crystal & system & method & remark & bilayer energy minus that of the AcBbA BcCaB stacking order [meV per unit cell] & van der Waals gap (distance between facing atomic planes) [Å] \\
\hline
bilayer of α-In2Se3-type Ga2Te3 (fourfold side down) on α-In2Se3-type Ga2Te3 (fourfold side up) in AcBbA AbBcA stacking & site order: bottom to top, uppercase = anion & DFT (LDA) & not checked against measurements; rough, as the gap is nearly or fully closed; a layer's own planes slip at some shifts, so it may keep its form only by symmetry & 89.67 & 4.165 \\